## a-InGaZnO4 (cooling rate 270 K/ps), In atom (neighbours O at 2.15, 2.26, 2.30 and 2.31 Å; nearest metal Zn at 3.13 Å; 3.27 Å from the defect) with the most spin in its sphere at an O vacancy holding one H (charge 0; as H on metal; the missing O was bonded to 2 In and 1 Ga; nearest metals Ga at 1.7 Å, In at 2.3 Å, In at 3.3 Å, Ga at 3.5 Å and Zn at 3.7 Å)
HSE06 on r²SCAN geometries results
remark: not checked against measurements; a learned potential made the glass; this method's Ga and In couplings were 30 to 70% too small in two measured radicals; the isotropic part lacks core polarization; this form is never the stable one in HSE06
¹¹⁵In Fermi contact hyperfine coupling: 7475 MHz
¹¹⁵In A-tensor principal value (smallest by absolute value): 7385 MHz
intermediate-magnitude principal value of the ¹¹⁵In hyperfine tensor: 7395 MHz
¹¹⁵In hyperfine coupling tensor principal component (largest in magnitude): 7647 MHz